RPBE-D3//r2SCAN+rVV10 gives LaCp3 adsorbed on α-cristobalite SiO2(101) with 4.9 single silanols per nm² (molecular adsorbate, areal density 0.61 nm⁻²) (remark: the same calculation in r2SCAN+rVV10 missed its lab check) an adsorption energy, defined as E(adsorbate/surface) − E(surface) − E(free adsorbate) of -1.31 eV.

rev-vdW-DF2//r2SCAN+rVV10 gives GaMe3 adsorbed on aminated monoclinic HfO2(001), with 3.8 bridging NH2 and 3.8 bridging OH per nm² (molecular adsorbate, areal density 0.95 nm⁻²) (remark: not checked against measurements; the surface is metastable, as it has a lower form) an adsorption energy, defined as E(adsorbate/surface) − E(surface) − E(free adsorbate) of -0.80 eV.

ωB97M-V//r2SCAN+rVV10 gives EtNH2 adsorbed on Si(100)-(2×1), with one H on each dimer atom (molecular adsorbate, areal density 0.85 nm⁻²) (remark: not checked against measurements) an adsorption energy, defined as E(adsorbate/surface) − E(surface) − E(free adsorbate) of -0.39 eV.

RPBE-D3//r2SCAN+rVV10 predicts that HNMe2 adsorbed on Si0.5Ge0.5(100), with OH on each dimer's Si and H on its Ge, on alternate sides of the row (molecular adsorbate, areal density 0.82 nm⁻²) (remark: not checked against measurements; one random arrangement of the alloy) has an adsorption energy, defined as E(adsorbate/surface) − E(surface) − E(free adsorbate) of -0.78 eV.

rev-vdW-DF2 gives the Al(CH3)Br2 adsorbate on Mo(111) (remark: this method missed its lab check) an energy of adsorption (negative = exothermic) of -3.72 eV and a formation energy taking Al(s), HBr(g), CH4(g) and H2(g) as the reference states of -5.24 eV.

RPBE//rev-vdW-DF2 gives HCl(ads) on Cl-precovered Ir(111) with an Cl areal density of 6.8 × 10^14 cm⁻² (simulation cell of 1.03 nm² in the surface plane) (remark: the same calculation in rev-vdW-DF2 missed its lab check on clean surfaces; an adsorbed state may be short-lived) an energy of adsorption (negative = exothermic) of 0.04 eV.

ωB97M-V//r2SCAN+rVV10 gives Ge(NMe2)4 adsorbed on hydroxylated α-Al2O3(0001), with 15.3 bridging OH per nm² (coverage 0.73 per nm², intact) (remark: not checked against measurements) an adsorption energy, defined as E(adsorbate/surface) − E(surface) − E(free adsorbate) of -1.07 eV.

rev-vdW-DF2//r2SCAN+rVV10 predicts that SiH3(NMe2) adsorbed on fluorinated rutile TiO2(110), with 5.2 terminal F and 5.2 bridging F per nm² (molecular adsorbate, areal density 0.87 nm⁻²) (remark: not checked against measurements; the gap nearly closes, so it's sensitive to the cell and method; depends on the slab's thickness; the surface is metastable, as it has a lower form; at best metastable, as a reacted form is lower in r2SCAN+rVV10) has an adsorption energy, defined as E(adsorbate/surface) − E(surface) − E(free adsorbate) of -0.72 eV.

optB88-vdW//rev-vdW-DF2 predicts that Ru(cymene)(chd) adsorbed on Ru(0001) (chd: 1,3-cyclohexadiene, cymene: p-cymene) (remark: the same calculation in rev-vdW-DF2 missed its lab check) has an energy of adsorption (negative = exothermic) of -1.76 eV and a formation energy (reference species: Ru(s), CH4(g), H2(g)) of 14.07 eV.

RPBE//rev-vdW-DF2 predicts that the CHCOH adsorbate on Rh(211) (remark: the same calculation in rev-vdW-DF2 missed its lab check) has an energy of adsorption (negative = exothermic) of -2.75 eV and an E_form (ref. CH4(g), H2O(g), H2(g)) of 2.89 eV.

ωB97M-V//r2SCAN+rVV10 gives HCOOH adsorbed on amorphous Si3N4 with 4.3 NH2 and 4.3 NH per nm² (coverage 0.86 per nm², intact) (remark: not checked against measurements; one small patch, and a learned potential made the glass; the surface is metastable, as it has a lower form) an adsorption energy, defined as E(adsorbate/surface) − E(surface) − E(free adsorbate) of -0.91 eV.

r2SCAN+rVV10 predicts that SiMe2Cl2 adsorbed on bare CoSi2(111), ending in a Si-Co-Si trilayer (molecular adsorbate, areal density 0.91 nm⁻²) (remark: not checked against measurements; at best metastable, as a reacted form is lower in r2SCAN+rVV10) has an adsorption energy, defined as E(adsorbate/surface) − E(surface) − E(free adsorbate) of -0.42 eV.